## Ba$_{2}$OSe (Pmn2$_{1}$)
r²SCAN+rVV10 results
distance to the next valence band: 0.00 eV

## K$_{3}$Sr$_{2}$PaTe$_{6}$ (potassium strontium protactinium telluride) (C2/m)
r²SCAN+rVV10 results
distance to the next valence band: 0.00 eV

## MgGa2SnN4 (I-42m)
r2SCAN results
distance to the next valence band: 0.00 eV

## Cs$_{5}$AgPoO$_{2}$ (P4/mmm)
r²SCAN+rVV10 results
distance to the next valence band: 0.00 eV

## CsAg$_{3}$Se$_{2}$ (cesium silver selenide) (P$\bar{3}$m1)
r²SCAN+rVV10 results
distance to the next valence band: 0.00 eV

## RbLiTlBi (R3m)
r²SCAN+rVV10 results
distance to the next valence band: 0.54 eV

## KLu$_{5}$S$_{8}$ (potassium lutetium sulfide) (C2/m)
r²SCAN+rVV10 results
distance to the next valence band: 0.00 eV

## BiTa$_{2}$O$_{6}$F (Imma)
r2SCAN results
distance to the next valence band: 0.00 eV

## Ga8SbAs7 (F-43m)
r2SCAN results
distance to the next valence band: 0.00 eV

## SrCu2S2 (I41/amd)
r2SCAN results
distance to the next valence band: 0.00 eV

## C4H5CdClN2O3 (P21/c, monoclinic)
r²SCAN+rVV10 results
distance to the next valence band: 0.00 eV

## CsKPb2Cl6 (R3)
r²SCAN+rVV10 results
distance to the next valence band: 1.50 eV

## Au$_{2}$In$_{2}$SeS$_{3}$ (C2)
r²SCAN+rVV10 results
distance to the next valence band: 0.16 eV

## YAuSnS$_{3}$ (yttrium gold tin sulfide) (Cmcm)
r2SCAN results
distance to the next valence band: 0.46 eV

## Ca$_{4}$TbO(BO$_{3}$)$_{3}$ (Cm)
r2SCAN results
distance to the next valence band: 0.15 eV

## PbFCl-type CaBrF (P4/nmm)
r²SCAN+rVV10 results
distance to the next valence band: 0.00 eV

## AsOBr (C2)
r²SCAN+rVV10 results
distance to the next valence band: 0.35 eV

## C$_{12}$H$_{22}$N$_{2}$O$_{3}$S (Pc)
r²SCAN+rVV10 results
distance to the next valence band: 0.00 eV

## AgGeCl$_{3}$ (R3c)
r²SCAN+rVV10 results
distance to the next valence band: 0.08 eV

## SrGa$_{2}$Ge$_{2}$O$_{8}$ (P2$_{1}$/c)
r2SCAN results
distance to the next valence band: 0.00 eV

## C12H24CdCl6N4O2 (P-1)
r²SCAN+rVV10 results
distance to the next valence band: 0.06 eV

## Ca10Al6Si13N30 (P1)
r2SCAN results
distance to the next valence band: 0.05 eV

## intermetallic Ca$_{2}$ZnBi$_{2}$ (Cmc2$_{1}$)
r²SCAN+rVV10 results
distance to the next valence band: 0.07 eV

## alpha-quartz SiO$_{2}$ (P3$_{2}$21)
r2SCAN results
distance to the next valence band: 0.05 eV

## MoSeS (P$\bar{3}$m1)
r²SCAN+rVV10 results
distance to the next valence band: 0.61 eV

## MgTeO$_{4}$ (Pbcn)
r2SCAN results
distance to the next valence band: 0.00 eV

## ordered BaTe$_{0.75}$Se$_{0.25}$ (Cmmm)
r²SCAN+rVV10 results
distance to the next valence band: 0.00 eV

## Ba$_{4}$CaTi$_{5}$O$_{15}$ (barium calcium titanium oxide) (P4/mmm)
r2SCAN results
distance to the next valence band: 0.00 eV

## C$_{4}$H$_{2}$N$_{2}$O$_{2}$STl$_{2}$ (P2$_{1}$/c)
r²SCAN+rVV10 results
distance to the next valence band: 0.00 eV

## Zr(SeO$_{3}$)$_{2}$ (P$\bar{3}$m1)
r²SCAN+rVV10 results
distance to the next valence band: 0.11 eV

## Rb$_{2}$SrCdBr$_{6}$ (rubidium strontium cadmium bromide) (P2$_{1}$/c)
r²SCAN+rVV10 results
distance to the next valence band: 0.00 eV

## Sr$_{2}$OI$_{2}$ (Ibam)
r²SCAN+rVV10 results
distance to the next valence band: 0.01 eV